Calculated properties

RPBE-D3//r²SCAN+rVV10 run on SiMe3(OMe) adsorbed on bare monoclinic ZrO2(-111), coverage 0.75 per nm², reacted: split into SiC3H9 (on O) and CH3O (on Zr), 1 Si-O bond opened (remark: not checked against measurements; other products may be lower) finished: reactive adsorption energy from the gas (negative if exothermic) = -1.80 eV
transition-state theory on ωB97M-V//r²SCAN+rVV10 with a CCSD(T) cluster correction run on H-covered Ge(001)-2×1, reaction SiH2Cl2(g) + H* → SiH2Cl* + HCl(g) (exchange with a surface group; the molecule's Si atom gives one of its own H atoms to the leaving group, and takes the surface's) at a surface Sn atom next to Ge, 2.56 nm² cell (remark: not checked against measurements) finished: log10 of the rate of crossing the barrier in s⁻¹ (from the gas at 1 Torr, per free site, 300 °C) = -11.2, log10 of the rate of crossing the barrier in s⁻¹ (from the gas at 1 Torr, per free site, 400 °C) = -9.1, log10 of the rate of crossing the barrier in s⁻¹ (from the gas at 1 Torr, per free site, 500 °C) = -7.5, log10 of the rate constant of crossing the barrier in s⁻¹ (from the adsorbed state, 300 °C) = -2.8, log10 of the rate constant of crossing the barrier in s⁻¹ (from the adsorbed state, 400 °C) = -0.4, log10 of the rate constant of crossing the barrier in s⁻¹ (from the adsorbed state, 500 °C) = 1.4
HISS run on 4H-silicon carbide [P6_3mc], Be_Si–Ti_Si pair, on the hexagonal site of Si and the quasi-cubic site of Si, net spin 2 μB at charge 0 and 1 μB at charge -1 (remark: the spin is unsure; this method missed its lab check) finished: transition level above valence band (0/-1) = 0.58 eV, transition level below conduction band (0/-1) = 3.10 eV
RPBE on r²SCAN geometries run on ditantalum nitride [P-31m], Zn_N, the lowest of the inequivalent sites, rich limits set by the pure elements or spontaneous vacancies, ignoring other compounds (remark: not checked against measurements) finished: solution energy (Ta-rich, Zn from bulk Zn) = 3.77 eV, solution energy (N-rich, Zn from bulk Zn) = 6.12 eV